Simulation summary

| formula | space group | case | theory | remark | maximum zone-center phonon frequency (no LO-TO splitting) [cm^-1] |
|---|---|---|---|---|---|
| Mo2PdSi3 | Amm2 | - | HSE06 | without LO-TO splitting | 329 |
| NbPtSi2 | No. 129 | cell parameters taken from NbNiSi2 | r²SCAN | without LO-TO splitting | 418 |
| Y2Co2Te | No. 187 | - | HSE06 | doubtful; without LO-TO splitting | 237 |
| Si4GeSn3 | No. 3 | - | HSE06 | without LO-TO splitting | 431 |
| CoSnCl5F | P1 | at 0.5 GPa | r²SCAN | without LO-TO splitting | 415 |
| Y2ZnAl | No. 38 | - | PET-MAD-S 1.6 (machine-learned potential) | without LO-TO splitting | 278 |
| HfNbO4 | No. 109 | - | HSE06 | doubtful: the run may have ended in a false, metastable or unconverged electronic or spin state; without LO-TO splitting | 769 |
| Mg3Hg3Zn2O8 | No. 99 | - | MACE-MPA-0 (machine-learned potential) | without LO-TO splitting | 533 |
| AgSn2 | Fm-3m | - | HISS | without LO-TO splitting | 119 |
| YTiNO2 | No. 24 | - | MACE-MPA-0 (machine-learned potential) | without LO-TO splitting | 803 |
| Au2CdGeTe4 | No. 121 | cell parameters taken from Au2CdSiTe4 | PBEsol | without LO-TO splitting | 213 |
| LaCoAs | No. 109 | cell parameters taken from LaRhAs | r²SCAN | without LO-TO splitting | 230 |